{"formula": "Ru3Pt", "sg": "Pm-3m", "xc": "GGA-PBE", "calculated E_gap [eV]": 0.00}